When substitutional Fe on the Mg site in MgO (charge 0, spin 2, about C2h symmetry, nucleus: Mg with 6 O at 2.09 to 2.10 Å, 4.22 Å from the atom with the most spin, mean of 2 alike) is calculated with HSE06 (remark: the isotropic part lacks core polarization), the isotropic HFCC of magnesium-25 is -0.43 MHz and the axial component b of the ²⁵Mg hyperfine tensor (A∥ = A_iso + 2b) is -0.10 MHz.
When Mg on Si's site next to P on C's site in 4H-SiC [P63mc] (4H polytype, charge +1, spin 1, on the quasi-cubic site of C and the quasi-cubic site of Si, about Cs symmetry, nucleus: Mg with 4 C at 2.02 to 2.44 Å and 1 P at 2.36 Å, part of the defect, 2.11 Å from the atom with the most spin) is calculated with r²SCAN on HSE06 geometries (remark: the isotropic part lacks core polarization), the isotropic HFCC of magnesium-25 is -2.05 MHz and the axial component b of the ²⁵Mg hyperfine tensor (A∥ = A_iso + 2b) is -1.37 MHz.
We ran r²SCAN on HSE06 geometries on the Mg–P complex (Mg_Ga–P_N) in GaN (charge 0, spin 1/2, about C3v symmetry, nucleus: Mg with 3 N at 1.99 Å and 1 P at 2.49 Å, part of the defect, 2.49 Å from the atom with the most spin) (remark: the isotropic part lacks core polarization) and found that its isotropic HFCC of magnesium-25 is 4.45 MHz and its axial component b of the ²⁵Mg hyperfine tensor (A∥ = A_iso + 2b) is -1.56 MHz.
We ran DD-PBE0 on HSE06 geometries on the B–Mg complex (B_Si–Mg_Si) in β-Si₃N₄ [No. 176] (charge 0, spin 1/2, about C1 symmetry, nucleus: Mg with 4 N at 1.90 to 2.06 Å, part of the defect, 2.06 Å from the atom with the most spin) (remark: the isotropic part lacks core polarization) and found that its isotropic HFCC of magnesium-25 is 2.12 MHz and its axial component b of the ²⁵Mg hyperfine tensor (A∥ = A_iso + 2b) is -0.60 MHz.
When the F–Mg complex (F_O–Mg_Ti) in tetragonal SrTiO₃ (charge 0, spin 1/2, on the O site with 4 Sr and 2 Ti at a mean 2.49 Å, about C1 symmetry, nucleus: Mg with 5 O at 1.99 to 2.04 Å and 1 F at 2.02 Å, part of the defect, 2.04 Å from the atom with the most spin) is calculated with DD-PBE0 on HSE06 geometries (remark: this charge is never the stable one; some of the distortion may be the host's own; the isotropic part lacks core polarization), the isotropic HFCC of magnesium-25 is 2.11 MHz and the axial component b of the ²⁵Mg hyperfine tensor (A∥ = A_iso + 2b) is -0.24 MHz.
We ran HSE06 on the Al–Mg complex (Al_Ti–Mg_Ti) in rutile TiO₂ [No. 136] (charge 0, spin 1/2, about C1 symmetry, nucleus: Mg with 6 O at 1.99 to 2.29 Å, part of the defect, 2.98 Å from the atom with the most spin) (remark: a lower, rearranged state exists; the isotropic part lacks core polarization) and found that its isotropic HFCC of magnesium-25 is 0.12 MHz and its axial component b of the ²⁵Mg hyperfine tensor (A∥ = A_iso + 2b) is -0.45 MHz.
We ran r²SCAN on HSE06 geometries on Mg on Zr's site next to Nb on Zr's site in monoclinic ZrO2 [P21/c] (charge -2, spin 1/2, about C1 symmetry, nucleus: Mg with 6 O at 2.04 to 2.28 Å, part of the defect, 3.16 Å from the atom with the most spin) (remark: the isotropic part lacks core polarization) and found that its isotropic HFCC of magnesium-25 is -1.21 MHz and its axial component b of the ²⁵Mg hyperfine tensor (A∥ = A_iso + 2b) is -0.14 MHz.
We ran PBEsol on HSE06 geometries on Mg on C's site next to Sn on C's site in C [Fd-3m] (charge -1, spin 1/2, about C1 symmetry, nucleus: Mg with 9 C at 1.82 to 2.07 Å and 1 Sn at 2.30 Å, part of the defect, 1.82 Å from the atom with the most spin) (remark: the isotropic part lacks core polarization) and found that its isotropic HFCC of magnesium-25 is 1.93 MHz and its axial component b of the ²⁵Mg hyperfine tensor (A∥ = A_iso + 2b) is -0.24 MHz.
When Mg on B's site next to O on N's site in h-BN [P63/mmc] (at the measured lattice, charge +1, spin 1/2, about Cs symmetry, nucleus: Mg with 1 O at 1.95 Å and 3 N at 1.95 to 2.12 Å, part of the defect, 1.95 Å from the atom with the most spin) is calculated with DD-PBE0 on HSE06 geometries (remark: the isotropic part lacks core polarization), the isotropic HFCC of magnesium-25 is 10.6 MHz and the axial component b of the ²⁵Mg hyperfine tensor (A∥ = A_iso + 2b) is -0.66 MHz.
We ran PBEsol on HSE06 geometries on Mg on Al's site next to interstitial Cu in α-Al2O3 [R-3c] (charge +1, spin 1/2, about C1 symmetry, nucleus: Mg with 6 O at 1.91 to 2.08 Å and 1 Cu at 2.20 Å, part of the defect, 2.2 Å from the atom with the most spin) (remark: the isotropic part lacks core polarization) and found that its isotropic HFCC of magnesium-25 is 1.20 MHz and its axial component b of the ²⁵Mg hyperfine tensor (A∥ = A_iso + 2b) is -0.20 MHz.
When the Mg–Ta complex (Mg_Hf–Ta_Hf) in HfZrO₄ [No. 7] (polar orthorhombic phase, Hf and Zr in alternate (001) planes, charge -2, spin 1/2, about C1 symmetry, nucleus: Mg with 6 O at 2.07 to 2.30 Å, part of the defect, 3.59 Å from the atom with the most spin) is calculated with r²SCAN on HSE06 geometries (remark: the isotropic part lacks core polarization), the isotropic HFCC of magnesium-25 is -0.02 MHz and the axial component b of the ²⁵Mg hyperfine tensor (A∥ = A_iso + 2b) is -0.09 MHz.
When the Hf–Mg complex (Hf_Ga–Mg_Ga) in β-Ga₂O₃ (charge +1, spin 1/2, on the Ga site with 6 O at a mean 2.00 Å and the Ga site with 6 O at a mean 2.00 Å, about C1 symmetry, nucleus: Mg with 6 O at 1.98 to 2.12 Å, part of the defect, 2.12 Å from the atom with the most spin) is calculated with HSE06 (remark: the isotropic part lacks core polarization), the isotropic HFCC of magnesium-25 is 2.11 MHz and the axial component b of the ²⁵Mg hyperfine tensor (A∥ = A_iso + 2b) is -0.29 MHz.
When Ag on Zn's site next to Mg on Zn's site in wurtzite ZnO [P63mc] (charge +1, spin 1, about C1 symmetry, nucleus: Mg with 4 O at 1.93 to 1.96 Å, part of the defect, 3.35 Å from the atom with the most spin) is calculated with PBEsol on HSE06 geometries (remark: the isotropic part lacks core polarization), the isotropic HFCC of magnesium-25 is 0.33 MHz and the axial component b of the ²⁵Mg hyperfine tensor (A∥ = A_iso + 2b) is -0.07 MHz.
When the Hf–Mg complex (Hf_Al–Mg_Al) in AlN (charge -1, spin 1/2, about Cs symmetry, nucleus: Mg with 4 N at 2.01 to 2.07 Å, part of the defect, 3.11 Å from the atom with the most spin) is calculated with HSE06 (remark: the isotropic part lacks core polarization), the isotropic HFCC of magnesium-25 is 0.01 MHz and the axial component b of the ²⁵Mg hyperfine tensor (A∥ = A_iso + 2b) is -0.05 MHz.
We ran HSE06 on F on O's site next to Mg on Hf's site in HfO2 [Pca21] (charge 0, spin 1/2, on the O site with 3 Hf at a mean 2.10 Å, about C1 symmetry, nucleus: Mg with 6 O at 2.08 to 2.30 Å and 1 F at 2.33 Å, part of the defect, 2.1 Å from the atom with the most spin) (remark: this charge is never the stable one; the electron may be partly the host's own; the isotropic part lacks core polarization) and found that its isotropic HFCC of magnesium-25 is 2.87 MHz and its axial component b of the ²⁵Mg hyperfine tensor (A∥ = A_iso + 2b) is -0.24 MHz.